the reaction SiH4* → SiH3* + H* on Co/Si-terminated CoSi(100) precovered with 3.4 CO per nm², 1.17 nm² cell | harmonic transition-state theory on rev-vdW-DF2 (remark: this method missed its lab check on clean surfaces' barriers; it may split as it lands) | log10 of the forward rate constant in s⁻¹ (200 °C) 11.6 | log10 of the forward rate constant in s⁻¹ (300 °C) 11.9 | log10 of the forward rate constant in s⁻¹ (400 °C) 12.2
adsorbate-free Ti(0001) surface, ordered monolayer of the phosphonic acid C18H39O3P (R-PO(OH)2 → RPO3H* + ½ H2, R = octadecyl), 1-molecule cell, 4.49 molecules/nm² | rev-vdW-DF2 (remark: not checked against measurements; r2SCAN+rVV10's magnetism here may be an artefact; without spin, though the layer may be magnetic) | reaction energy per molecule (from the uncoated surface and the gas, negative if favourable) -5.27 eV | reaction energy per area (from the uncoated surface and the gas, negative if favourable) -23.7 eV/nm²
InGaZnO<sub>4</sub> (space group R3m) with 4% Hf substitution on the Zn sublattice (4.9×10²⁰ cm⁻³), ordered uncharged dopants in a crystal with separate gallium and zinc layers, r2SCAN-optimized lattice of the undoped material, spin-orbit effects ignored | TASK on r2SCAN geometries (remark: not checked against measurements) | mean energy of the Hf d level in the conduction band (above the valence band edge) 5.89 eV | bottom of the Hf d level in the conduction band (above the valence band edge) 5.78 eV | top of the Hf d level in the conduction band (above the valence band edge) 5.99 eV | filling of the Hf d level in the conduction band 0.0 % | share on Hf of the Hf d level in the conduction band 41 %
bare Mo(110) slab, surface Mo atom (bonded to 10 Mo, and to C of the adsorbate; 0.1 Å above the adsorbate-free surface's top heavy atom) beside intact adsorbed HCHO, surface coverage 0.89 nm⁻² | PBEsol ΔSCF on r2SCAN+rVV10 geometries | core-level Mo 3d5/2 binding energy (from the Fermi level, calibrated to one measured line) 227.76 eV | core-level Mo 3d5/2 binding-energy shift (relative to the substrate's own line) -0.14 eV
amorphous In-Ga-O with In:Ga = 1:2, O atom (bonded to 2 In and 2 Ga; 3.14 Å from the defect) at an O vacancy (charge +2; the missing O was bonded to 2 In and 2 Ga; nearest metals Ga at 2.3 Å, In at 2.4 Å, Ga at 2.4 Å, In at 2.4 Å and Ga at 3.3 Å) | HSE06 on r2SCAN geometries (remark: such values missed their lab check; a learned potential made the glass) | quadrupole coupling C_Q of ¹⁷O -2.69 MHz
AlN (10-10) surface, otherwise clean, reaction Al(CH3)3(g) + NH2* → NH(Al(CH3)2)* + CH4(g) (exchange with a surface group; the two bonds swap partners) at a surface Al atom, H on an adjacent N, 1.23 nm² surface cell | r2SCAN+rVV10 (remark: not checked against measurements) | activation barrier (from the adsorbed state) 1.69 eV | transition-state energy (relative to the separated reactants) -0.69 eV | reverse barrier (from the adsorbed products) 2.19 eV
O vacancy near the interface of SiO<sub>2</sub> on Si-strained Si<sub>0.75</sub>Ge<sub>0.25</sub>(110), site with bonds to 2 Si in the amorphous SiO<sub>2</sub> layer, 2.4 Å from interface 1, E<sub>F</sub> at the top of the Si<sub>0.75</sub>Ge<sub>0.25</sub> valence band, with respect to O<sub>2</sub> molecules | DFT-HSE06 (remark: one site in one model; not converged with the cell's size; not checked against measurements) | formation energy (charge +2) 7.92 eV
monoclinic HfO<sub>2</sub>(-111), starting from the bare surface, with 2 Cl put in place of O at 3.1 per nm², recoil ejection of Hf from the surface, kick along the outward normal to the Hf atom, which has 4 Hf-O and 2 Hf-Cl bonds to the surface and lies 2.33 Å below the highest atom, 1.31 nm² cell at 0 K, one trajectory after a recoil of 21.91 eV, the departing fragment being the kicked atoms with any ligands that hung on them, less any that have broken away | r2SCAN molecular dynamics (remark: may be off, as the trajectory didn't conserve energy well) | rise of the departing fragment (at 10.52 fs) 0.50 Å | rise of the departing fragment (at 22.73 fs) 1.04 Å | rise of the departing fragment (at 36.5 fs) 1.57 Å | rise of the departing fragment (at 49.27 fs) 2.00 Å | rise of the departing fragment (at 67.8 fs) 2.53 Å | rise of the departing fragment (at 89.2 fs) 3.01 Å
gallium arsenide (GaAs), complex formed by a boron-for-gallium substitution and a magnesium-for-gallium substitution, charge -1, Cs symmetry, local vibrational mode: the 3rd highest of 6 | PBEsol at r2SCAN's lattice | harmonic wavenumber (64-site cell, one k-point) 468 cm-1
BH<sub>3</sub>* → BH<sub>2</sub>* + H* on acac-precovered Ir(111) (1.9 acac/nm²), 1.61 nm² cell, acac: acetylacetonate | r2SCAN+rVV10//rev-vdW-DF2 (remark: not checked against measurements) | reaction energy (each species adsorbed separately) 0.00 eV
bare W(110), C atom (bonded to 2 H, C and S) of intact adsorbed BuSH, coverage 0.88 per nm² | RPBE ΔSCF on r2SCAN+rVV10 geometries (remark: not checked against measurements; at best metastable, as a reacted form is lower) | core-level C 1s binding-energy shift (relative to C bonded to 2 H, C and S in gaseous BuSH, after adding the adsorbate-free surface's work function) -1.53 eV
InGaZnO4 (R3m) with Br on 2.78% of the O sites (1.4×10²¹ cm⁻³), crystal with Ga and Zn in separate layers, periodic array of neutral dopants, site beside 1 Ga and 3 Zn, at the undoped r2SCAN lattice, site symmetry m, no spin-orbit coupling | TASK on r2SCAN geometries (remark: not checked against measurements) | band velocity relative to the undoped band's (corrected for the array's band folding, at the Fermi surface) 1.01 | spectral weight kept by the unfolded band (at the Fermi surface) 96 % | share of the band on Br (at the Fermi surface) 1.0 % | share of the band on the replaced atom before doping (at the Fermi surface) 1.1 %
LaF3(0001), ligand transfer F* + SiHCl3 → Cl* + SiHFCl2, which hands Cl to a top La atom (originally bonded to 9 F), 1.33 nm² cell | r2SCAN+rVV10 (remark: other bonds change too) | Bader charge of the reacting F atom at the transition state -0.89 e | Bader charge of the reacting Si atom at the transition state 3.01 e | Bader charge of the reacting Cl atom at the transition state -0.72 e
Q³ α-cristobalite SiO<sub>2</sub>(101) surface (4.9 SiOH nm⁻²), band of the C-C stretch of CH bonded to two C and Ru (mixed with the bend of CH bonded to two C and Ru; the higher in wavenumber of 2 such; 2 modes per cell) at the reacting site before the step O-Ru(C5H5)* + HCOOH → O-Ru(O2CH)* + CpH (earlier: RuCp2 binds at O-H and loses Cp as CpH), computational cell 1.6 nm² in area | rev-vdW-DF2 (remark: such values missed their lab check in r2SCAN+rVV10) | harmonic wavenumber (intensity-weighted mean) 1341 cm-1
amorphous InGaZnO4 (cooled at 270 K/ps), O atom (neighbours Zn at 1.97 Å (which has 4 O), Zn at 1.99 Å (4 O), In at 2.16 Å (4 O), Zn at 2.24 Å (4 O); 4.4 Å from the defect) at an O vacancy holding one H (charge 0; as H on metal; the missing O was bonded to 1 In and 2 Ga; nearest metals Ga at 1.7 Å, Ga at 1.7 Å, Zn at 2.9 Å, In at 3.4 Å and Zn at 3.5 Å) | LAK on r2SCAN geometries (remark: a learned potential made the glass; this form is never the stable one in HSE06) | net s spin on the atom (in its PAW sphere) 0.008 electrons | net p spin on the atom (in its PAW sphere) 0.098 electrons
intermediate formed when NiCl<sub>2</sub> undergoes gas-phase ligand exchange with AlH(CH<sub>3</sub>)<sub>2</sub> to yield NiHCl and Al(CH<sub>3</sub>)<sub>2</sub>Cl, on the triplet surface, with both reactant-side and product-side bonds | ωB97X-D3(BJ) | Al-Cl distance (bond that the reaction forms) 2.31 Å | Al-Cl Mayer bond order (bond that the reaction forms) 0.56
α-quartz GeO2 [P3121], F on O's site next to interstitial H, charge +1, spin 1/2, about C1 symmetry, nucleus: H with 1 O at 0.99 Å, part of the defect, 2.47 Å from the atom with the most spin | DD-PBE0 on HSE06 geometries (remark: this charge is never the stable one) | isotropic ¹H hyperfine coupling a 8.49 MHz | axial ¹H hyperfine coupling b (A∥ = a + 2b) 4.45 MHz | net spin on the atom (in its Voronoi cell) 0.009 electrons
niobium nitride (NbN) [Fm-3m, #225], constant hydrostatic P = 4 GPa, tension ∥ [111], other σ<sub>ij</sub> relaxed, σ and ε referenced to the state under P alone | DFT-r2SCAN (remark: in r2SCAN the structure is unstable, or nearly so, even before it's strained) | volume change (at 1% tensile strain) 0.2 % | volume change (at 2.5% tensile strain) 0.5 % | volume change (at 5% tensile strain) 1.0 % | volume change (at 7.5% tensile strain) 1.6 % | volume change (at 10% tensile strain) 2.0 % | volume change (at 12.5% tensile strain) 2.3 %
zinc blende silicon carbide, gold-for-silicon substitution, 3C polytype, charge +2, spin 1/2, about C3v symmetry, nucleus: Si with 4 C at 1.87 to 1.88 Å, 1.88 Å from the atom with the most spin, mean of 3 alike | DFT-HSE06 (remark: the isotropic part lacks core polarization) | isotropic ²⁹Si hyperfine coupling a 20.6 MHz | axial ²⁹Si hyperfine coupling b (A∥ = a + 2b) 0.23 MHz
surface step RuCl4* + AlCl3* → AlCl4* + RuCl3* on the Al/Ru-terminated (110) face of RuAl | rev-vdW-DF2 (remark: this method missed its lab check; close to its periodic image, so may depend on the cell's size; only an estimate, as no saddle converged; further bonds break past the saddle; the top lies below the separated reactants or products) | activation barrier from the separately adsorbed reactants 0.77 eV
zinc blende Si<sub>0.5</sub>Ge<sub>0.5</sub> [F-43m, #216], gold-for-silicon substitution, an ordered alloy, charge 0, spin 1/2, about Cs symmetry, nucleus: Si with 4 Ge at 2.40 to 2.42 Å, 4.5 Å from the atom with the most spin, mean of 2 alike | DFT-HSE06 (remark: not the lowest state that a search found; the ground state is unsure; sensitive to the k-mesh; the isotropic part lacks core polarization) | isotropic ²⁹Si hyperfine coupling a -11.1 MHz | axial ²⁹Si hyperfine coupling b (A∥ = a + 2b) -1.95 MHz
reaction Ni(CH2CHCH2)(Cp)* → Ni(Cp)* + CH2CHCH2* on Ni-terminated δ-Ni2Si(100) (axes b < a < c) precovered with 2.9 N(CH3)2 per nm², slab area 1.05 × 10⁻¹⁴ cm² per cell | RPBE//rev-vdW-DF2 (remark: the surface itself rearranges; the layer rearranges into a higher form than its reference, and a lower one may exist) | energy of the transition state relative to the gas-phase reactant 2.29 eV
amorphous In-Ga-O with In:Ga = 1:5, Ga atom (bonded to 4 O; 3.64 Å from the defect) at an O vacancy holding one H (charge -1; as H on metal; the missing O was bonded to 1 In and 2 Ga; nearest metals Ga at 1.3 Å, Ga at 2.0 Å, In at 2.2 Å, Ga at 3.5 Å and Ga at 3.6 Å) | HSE06 on r2SCAN geometries (remark: such values missed their lab check; a learned potential made the glass; metals trap two of the electrons, and in HSE06 such forms are almost never as stable as charge +1) | quadrupole coupling C_Q of ⁷¹Ga -9.2 MHz
CNH<sub>2</sub>(ads) → NH<sub>2</sub>(ads) + C(ads) on Si-terminated Mo<sub>5</sub>Si<sub>3</sub>(110) | RPBE//rev-vdW-DF2 | activation barrier from the adsorbed reactant 2.02 eV